Computed values

RuAl (space group Pm$\bar{3}$m, No. 221), palladium diffusion by exchange with a vacancy, substitutional on the Ru site, paired with V_Ru | PBEsol on r2SCAN geometries (remark: not checked against measurements) | solute-vacancy binding energy (positive if they attract) 0.13 eV
hydroxylated α-Al$_{2}$O$_{3}$(0001) surface with 15.3 bridging OH groups per nm², O atom (bonded to C; accepting 2 H bonds from O) of intact adsorbed CF3COOH, 0.73 nm⁻² coverage | PBEsol ΔSCF on r2SCAN+rVV10 geometries (remark: its lab check passed, but had no case like this; partly dissociated, with a bond stretched by over 18%) | core-level O 1s binding energy (from the vacuum level of the adsorbate-free surface, calibrated to one measured line) 536.73 eV | core-level O 1s binding-energy shift (relative to the substrate's own line) 2.39 eV
amorphous multicomponent oxide with In, Ga and Zn cations in a mole ratio of 4:2:3, O atom (bonded to 1 In and 3 Zn; to 2 In and 1 Zn without the defect; 2.61 Å from the defect) at interstitial H (charge -1; as H on metal; nearest metals In at 1.7 Å, In at 2.1 Å, Zn at 2.9 Å, Ga at 3.0 Å and In at 3.1 Å) | LAK on r2SCAN geometries (remark: such values missed their lab check; a learned potential made the glass; usually not the lowest form at this charge; the sign means little, as η is near 1) | quadrupole coupling C_Q of ¹⁷O 3.74 MHz
an isolated pair of neutral P and Co atoms, lowest electronic state found, relative to the separate atoms | scalar-relativistic r2SCAN (remark: not checked against measurements) | interaction energy (0.5 Å apart) 795.3 eV | interaction energy (0.6 Å apart) 459.5 eV | interaction energy (0.7 Å apart) 269.2 eV
the gas-phase insertion TiCl4 + SiH2 → Ti(SiH2Cl)Cl3 | CCSD(T)//ωB97X-D3(BJ) (remark: the same calculation in ωB97M-V missed its lab check on transition metals' reaction enthalpies) | reaction enthalpy at 298 K -153.6 kJ/mol
Pt_Ta in TaSi$_{2}$(10$\bar{1}$2) (Si-terminated, site depth 3.3 Å) | rev-vdW-DF2 | height of Pt above the clean surface's top atoms -3.51 Å | displacement of Pt from the lattice site 0.22 Å | distance from Pt to the nearest Si 2.49 Å | Bader charge of Pt -1.16 e | largest displacement of a host atom 0.29 Å
Mg substituting for Al at the 180° domain wall on (10$\bar{1}$0) in wurtzite AlN, IDB*-type zigzag wall, -2% biaxial c-plane strain, defect charge -1, wall area per defect 92 Å² | r2SCAN+rVV10 | shortest bond of Mg (at its best place at the wall) 1.99 Å | Bader charge of Mg (at its best place at the wall) 1.69 e | shortest bond of Mg (in its preferred domain) 1.99 Å | Bader charge of Mg (in its preferred domain) 1.69 e
amorphous Ga$_{2}$O$_{3}$ (a-Ga$_{2}$O$_{3}$), O atom (bonded to 3 Ga; 2.65 Å from the defect) at interstitial H (charge -1; as H on metal; nearest metals Ga at 1.6 Å, Ga at 2.5 Å, Ga at 2.6 Å, Ga at 2.8 Å and Ga at 3.7 Å) | r2SCAN (remark: not checked against measurements; a learned potential made the glass; usually not the lowest form at this charge; includes a lasting rearrangement of the glass; without the cell's charged background, about 0.2 eV higher per unit of positive charge; with the core hole its sign may differ) | initial-state O 1s binding-energy shift (relative to its element's mean in the defect-free film) 0.22 eV | initial-state O 1s binding-energy shift (relative to the same atom without the defect) -0.51 eV
the gas-phase dissociative electron attachment e⁻ + ZrCl4(NCMe) → ZrCl3(NCMe)⁻ + Cl, NCMe: acetonitrile | r2SCAN-D4//ωB97X-D3(BJ) (remark: not checked against measurements) | thermochemical threshold energy at 0 K 2.78 eV
pristine Cu(111), reaction CoCp2 → C10H9Co* + H* (by C-H scission; CoCp2 = bis(cyclopentadienyl)cobalt) at a full inhibitor layer of acetylacetone (enol) (bound by Hacac → C5H7O2* + ½ H2; 2.7 per nm²), lateral cell area: 1.48 nm² | r2SCAN+rVV10 (remark: not checked against measurements; the inhibitors move aside, over an unknown barrier) | transition-state energy (relative to the separated reactants) 0.90 eV | activation barrier (from the adsorbed state) 1.62 eV | shift of the transition-state energy by the inhibitor (inhibited less uninhibited surface, each at its best site) 1.02 eV | reaction energy (from the separated reactants to the adsorbed products) -0.15 eV
pristine Ru(0001), reaction HfI4 → HfI3* + I* at a full inhibitor layer of (dimethylamino)trimethylsilane (bound by SiMe3(NMe2) → SiC5H14N* + ½ H2; 1.9 per nm²), 10 Pa gas pressure, 1.57 nm² cell | transition-state theory on rev-vdW-DF2//r2SCAN+rVV10 (remark: not checked against measurements; from a constrained structure, not a true saddle; other bonds change too; the inhibitors move aside, over an unknown barrier; the top may be a constrained point on the way into the layer; with estimated vibrations) | log10 of the net rate per site in s⁻¹, ignoring competing reactions (150 °C) 1.9 | log10 of the net rate per site in s⁻¹, ignoring competing reactions (250 °C) 1.4 | log10 of the net rate per site in s⁻¹, ignoring competing reactions (350 °C) 1.1
amorphous indium-gallium oxide (1:1 In:Ga), In atom (neighbours O at 2.04, 2.07 and 2.20 Å; nearest metal Ga at 3.03 Å; 1.58 Å from the defect) with the most spin in its sphere at an O vacancy holding one H (charge 0; as H on metal; the missing O was bonded to 1 In and 2 Ga; nearest metals In at 1.6 Å, Ga at 2.0 Å, Ga at 2.7 Å, Ga at 3.5 Å and In at 3.7 Å) | HSE06 on r2SCAN geometries (remark: not checked against measurements; a learned potential made the glass; this method's Ga and In couplings were 30 to 70% too small in two measured radicals; the isotropic part lacks core polarization; this form is never the stable one in HSE06) | isotropic ¹¹⁵In hyperfine coupling 5046 MHz | principal ¹¹⁵In hyperfine value (smallest in size) 4928 MHz | principal ¹¹⁵In hyperfine value (middle in size) 4929 MHz | principal ¹¹⁵In hyperfine value (largest in size) 5281 MHz
bare W(110) surface, Mo atom (in Cl3Mo; bonded to 3 Cl, and to 4 W of the surface) of the adsorbed product of the step MoCl4* → MoCl3* + Cl* (earlier: MoCl5 dissociates at its bond to Cl), 0.88 nm⁻² coverage | PBEsol ΔSCF on r2SCAN+rVV10 geometries (remark: its lab check passed, but had no case like this; its calibration, in a metal, may not carry over; the product may have lower forms; less sure for a transition metal in a compound) | core-level Mo 3d5/2 binding energy (from the Fermi level, calibrated to one measured line) 227.58 eV
fluorine loss from adsorbed SiH$_{3}$F (SiH$_{3}$F* → SiH$_{3}$* + F*) on the Mo/Si-terminated (110) slab of tetragonal MoSi$_{2}$ | optB88-vdW//rev-vdW-DF2 (remark: not checked against measurements) | reaction energy (each species adsorbed separately) 0.29 eV
gas-phase dissociative electron attachment e⁻ + SiHMe(OEt)2 → SiHMe(OEt)⁻ + OEt | PBE0-D3(BJ)//ωB97X-D3(BJ) (remark: not checked against measurements; a structure keeps a stray imaginary mode) | thermochemical threshold energy at 0 K 3.84 eV
individual W atom on the (0001) surface of Re | RPBE (remark: the same calculation in r2SCAN+rVV10 missed its lab check on barriers) | hopping diffusion barrier in the easiest direction 0.366 eV
Zn single atom on free-standing 1L h-BN with a four-atom vacancy cluster (one N plus three neighbours) terminated by 6 H, one per rim atom, adsorbed state, relaxed | r2SCAN+rVV10 (remark: this method missed its lab check) | distance from the sheet's mid-plane 3.02 Å
TiO$_{2}$ (anatase, 8 f.u.) with In on 1 of the Ti sites and 1 Li in interstitial positions, most stable of the configurations considered, cell and ions relaxed without stress, Cm (No. 8), a ≤ b along the ideal anatase axes | LDA (remark: not checked against measurements) | lattice constant a 3.780 Å | lattice constant b 3.817 Å | lattice constant c 9.621 Å | volume per formula unit 34.70 Å³ | largest deviation of a cell angle from 90° 0.1 degrees
porous organosilicate glass (SiCOH) with a CH3:Si ratio of 2:3 (Si27C18O45H54 model), reaction Si-O + HF → Si-F + H-O of one molecule with one Si-O bond, product state for one representative 1.62 Å bond, attacked Si coordinated to 3 O and 1 C, leaving O coordinated to 2 Si at 139° to that bond | r2SCAN+rVV10 (remark: the glass is a bond-switching model) | distance from the attacked Si to the leaving O 3.41 Å | distance from the attacked Si to the molecule's F 1.60 Å | distance from the molecule's F to the transferred H 3.04 Å | distance from the leaving O to the transferred H 0.97 Å
CO adlayer on the Si-terminated Mo$_{5}$Si$_{3}$ (110) facet, simulation cell of 1.01 nm² in the surface plane | optB88-vdW//rev-vdW-DF2 (remark: not checked against measurements) | mean adsorption energy per adsorbate (negative if bound) (11.9 per nm²) -0.84 eV
gaseous NF3, name: nitrogen trifluoride | ωB97M-V without VV10//ωB97X-D3(BJ) | dipole moment 0.21 D | mean static electronic polarizability 2.77 Å³
loss of neutral TaCl$_{4}$ on electron ionization of gaseous TaCl$_{4}$(NC$_{4}$H$_{8}$) to leave a rearranged NC$_{4}$H$_{8}$⁺ cation and 2 free electrons, ligand: pyrrolidino | r2SCAN-D4//ωB97X-D3(BJ) (remark: not checked against measurements) | thermochemical threshold energy at 0 K 8.63 eV
the gas-phase dissociation SiMe3(acac) → SiMe2(acac) + CH3, acac: acetylacetonato | B2GP-PLYP-D3(BJ)//ωB97X-D3(BJ) (remark: not checked against measurements) | bond dissociation energy at 0 K 1.83 eV
H-doped ZnO (P63mc, 2.78% of O sites substituted, 1.2×10²¹ cm⁻³), neutral impurities periodically arranged on sites of 3m symmetry, undoped crystal's r2SCAN cell dimensions, no spin-orbit interaction | r2SCAN (remark: the same calculation in HSE06 missed its lab check; another form is close in energy, and other methods may prefer it) | optical effective mass along c (undoped host with as many electrons in rigid bands) 0.457 m_e | optical effective mass perpendicular to c (undoped host with as many electrons in rigid bands) 0.477 m_e
gas-phase dissociative ionization e⁻ + AlMe3(PMe3) → AlMe3⁺ + PMe3 + 2 e⁻ | PBE0-D3(BJ)//ωB97X-D3(BJ) (remark: not checked against measurements) | thermochemical threshold energy at 0 K 9.76 eV
amorphous In-Ga-Zn oxide (In:Ga:Zn = 5:1:6), In atom (bonded to 5 O; to 6 O without the defect; 2.56 Å from the defect) at an O vacancy holding two H (charge +2; as one H on metal and a hydroxyl; the missing O was bonded to 1 In, 1 Ga and 1 Zn; nearest metals Zn at 1.7 Å, Ga at 2.0 Å, In at 2.8 Å, Zn at 3.3 Å and Zn at 3.3 Å) | r2SCAN (remark: not checked against measurements; a learned potential made the glass; without the cell's charged background, about 0.2 eV higher per unit of positive charge; with the core hole its sign may differ) | initial-state In 1s binding-energy shift (relative to its element's mean in the defect-free film) 0.15 eV | initial-state In 1s binding-energy shift (relative to the same atom without the defect) 0.14 eV
an O vacancy in a stack of orthorhombic Hf0.5Zr0.5O2 between TiN(111) electrodes, 3.6 Å from the electrode's outer plane at interface 2, in the orthorhombic Hf0.5Zr0.5O2, at a site bonded to 2 Hf + 1 Zr, 6.3×10¹³ per cm² | LAK (remark: one site in one model; the oxide holds a little charge at the Fermi level; only its sign was checked against measurements) | shift of the electron barrier (positive if the effective work function rises) 0.06 eV
amorphous InGaZnO4, O atom (bonded to 2 In, 1 Ga and 1 Zn at 1.96 to 2.23 Å), defect-free, quenched sample 2 | HSE06 on r2SCAN geometries (remark: such values missed their lab check; a learned potential made the glass) | quadrupole coupling C_Q of ¹⁷O 2.31 MHz
dissociation of adsorbed MoHO$_{2}$I into adsorbed MoO$_{2}$I and H on Mo(110) | harmonic transition-state theory on optB88-vdW//rev-vdW-DF2 (remark: the same calculation in rev-vdW-DF2 missed its lab check on barriers) | log10 of the forward rate constant in s⁻¹ (200 °C) 9.3 | log10 of the forward rate constant in s⁻¹ (300 °C) 10.0 | log10 of the forward rate constant in s⁻¹ (400 °C) 10.5
PH$_{3}$ on H-terminated Si(111), all top-layer Si dangling bonds capped by H, molecular adsorption, coverage 0.87 nm⁻² | r2SCAN+rVV10 | net Bader charge on the adsorbate 0.00 e | vacuum level shift on adsorption 0.07 eV
F/c-TaN(100) (cubic phase) with 15.6 F atoms nm⁻² adsorbed on the originally clean surface, lateral cell area of 0.77 nm² | r2SCAN+rVV10 (remark: a rebuilt layer, which a real surface needn't reach; from a provisional projection; r2SCAN+rVV10's magnetism here may be an artefact; the slab may be too thin; the starting surface has a lower form) | mean F-Ta ICOHP (added F bonded to 2 Ta, with at least one of those over 0.6 Å above it) -3.92 eV | mean F-Ta bond order ICOBI (added F bonded to 2 Ta, with at least one of those over 0.6 Å above it) 0.37
adlayer of tmeda on Al/Co-terminated CoAl(110), 1.6 nm² cell, tmeda: tetramethylethylenediamine | rev-vdW-DF2 | work function (0.6 per nm²) 3.77 eV | mean Bader charge per adsorbate (0.6 per nm²) -0.18 e | work function (1.3 per nm²) 3.09 eV | mean Bader charge per adsorbate (1.3 per nm²) -0.21 e | work function (1.9 per nm²) 3.23 eV | mean Bader charge per adsorbate (1.9 per nm²) -0.12 e